gaseous Co(EtCp)(OH), name: (ethylcyclopentadienyl)(hydroxo)cobalt | ωB97M-V//ωB97X-D3(BJ) (remark: spin-contaminated) | C(2p) character of the hole left by vertical ionisation: 79 % | Co(3d) character of the hole left by vertical ionisation: 11 % | O(2p) character of the hole left by vertical ionisation: 5 % | root-mean-square orbital radius r_rms of the electron removed by vertical ionization: 1.9 angstrom
monoclinic HfO2 (P21/c), Si on Hf's site next to interstitial H, net spin 0 μB at charge +1 and 1 μB at charge 0 | HSE (remark: one charge is never the lowest (negative U); one vibration describes it poorly; from an extrapolated curve; such values missed their lab check) | Huang–Rhys factor in charge state 0, starting from the geometry of charge state +1: 70
gaseous Rh(CH3N(CH3)NH)F5 | ωB97M-V//ωB97X-D3(BJ) (remark: a species has a lower, rearranged form) | GS spin multiplicity: 2
Al3Ni2 (P-3m1), Pt diffusing by the vacancy mechanism, on Ni's site, paired with a vacancy of Ni, rich limits set by the pure elements or spontaneous vacancies, ignoring other compounds | RPBE on r2SCAN geometries (remark: the same calculation in r2SCAN missed its lab check; diffusion in real samples may be far faster) | Ni-rich activation energy for diffusion via equilibrium vacancies: 4.30 eV | Al-rich activation energy for diffusion via equilibrium vacancies: 2.82 eV
amorphous Si3N4 with NH2 and NH surface densities of 4.3 and 4.3 nm⁻², etch step (*N)2SiF2 + HF(g) + HF(g) → (*N)SiF3 + *NH + HF(g) (HF breaking the Si-N back bond, with a second HF as the proton's relay; once the site has reacted with 1 HF), at the Si that starts bonded to F at 1.59, F at 1.61, N at 1.73 and N at 1.75 Å, whose 1.73 Å bond breaks, 1.16 nm² cell | rev-vdW-DF2//r2SCAN+rVV10 (remark: r2SCAN+rVV10 missed its lab check on barriers; a higher saddle may lie on the way; a proton is already shared or passed in the adsorbed state; its edge-sharing tetrahedra may be unusually reactive; one patch of a glass that a learned potential made; one site of one small amorphous model; the surface is metastable, as it has a lower form) | reaction barrier measured from the adsorbed initial state: 1.48 eV | effective activation energy E_a,eff (largest rise from any state to any subsequent state, desorption included): 1.56 eV
amorphous In-Ga-Zn oxide (In:Ga:Zn = 1:4:1), O atom (bonded to 2 In and 2 Ga at 1.91 to 2.31 Å), defect-free, quenched sample 4 | r²SCAN (remark: such values missed their lab check; a learned potential made the glass) | ¹⁷O quadrupole coupling C_Q (eQV_zz/h): -2.18 MHz | quadrupolar asymmetry parameter η_Q: 0.75
MgO, vacancy on the Mg sublattice adjacent to a Sc substitutional on Mg, charge -1, atom: O with 4 Mg at 2.00 to 2.11 Å and 1 Sc at 2.03 Å, 2.0 Å from the defect | PBEsol ΔSCF on r2SCAN geometries (remark: such values missed their lab check) | ΔBE(O 1s) vs. defect-free bulk: -0.64 eV
amorphous phase of In-Ga-Zn-O with 2:1:2 cation stoichiometry, Ga atom (with a share of the trapped electrons; neighbours O at 1.86, 1.86 and 1.88 Å; nearest metal Ga at 2.39 Å; 2.31 Å from the defect) at interstitial H (charge -1; as a hydroxyl; nearest metals Ga at 2.3 Å, Ga at 2.5 Å, Ga at 2.6 Å, Zn at 2.6 Å and In at 2.6 Å) | r²SCAN (remark: not checked against measurements; a learned potential made the glass; metals trap two of the electrons, and in HSE06 such forms are almost never as stable as charge +1; includes a lasting rearrangement of the glass; without the cell's charged background, about 0.2 eV higher per unit of positive charge; with the core hole its sign may differ) | initial-state Ga 1s core-level shift (CLS) from the mean Ga binding energy in the defect-free film: 0.06 eV | Ga 1s binding energy shift without final-state effects, relative to the same atom in the absence of the defect: 0.34 eV
an extra Ru atom in amorphous ZrSiO4, charge 0, mean over cells | HSE06 on r2SCAN geometries (remark: not checked against measurements; a learned potential made the glass; an electronic state is unsure) | effective migration barrier over 10 Å, measured from the lowest site: 1.97 eV
adsorbate-free Co(0001), reaction Br* + H* → HBr (ligand's removal by adsorbed hydrogen; following HBr → Br* + H*), 0.84 nm² cell | r2SCAN+rVV10 (remark: not checked against measurements; a higher saddle may lie on the way; a lower path may exist) | ΔE‡: 2.21 eV | reverse barrier from the adsorbed products: 0.01 eV | E_a,overall incl. desorption (largest energy increase from any state to a later one): 2.57 eV
[PdI(H2O)3]⁺ dissolved in water, square planar, singlet | B3LYP-D4/C-PCM with no outer waters | O-H bond distance (most positive H): 0.975 angstrom | zero-point energy correction: 202.2 kJ/mol | CN of Pd: 4
Ta2C (P-3m1), Na migration by the vacancy mechanism, on Ta's site, paired with a vacancy of Ta, rich limits set by the pure elements or spontaneous vacancies, ignoring other compounds | PBEsol on r2SCAN geometries (remark: the same calculation in r2SCAN missed its lab check; diffusion in real samples may be far faster) | Ta-rich activation energy for diffusion via equilibrium vacancies: 8.35 eV | C-rich activation energy for diffusion via equilibrium vacancies: 7.35 eV